DFT results

[MEAM (force field)] MnCo7 (Im-3m) (remark: without LO-TO splitting): highest Γ-point phonon frequency = 263 cm⁻¹
[PBEsol] tetragonal CuAl3As2Se2 (P-4m2, #115) (remark: without LO-TO splitting): highest Γ-point phonon frequency = 393 cm⁻¹